Within rev-vdW-DF2, F(ads) on H-precovered Co(0001) (fcc-site H, θ_H = 1 ML) (surface coverage 1.19 /nm²) (remark: at best metastable, as a reacted form is lower in r2SCAN+rVV10) is found to have a shortest bond length between an F atom of the adsorbate and an Co atom of the surface of 2.09 Å.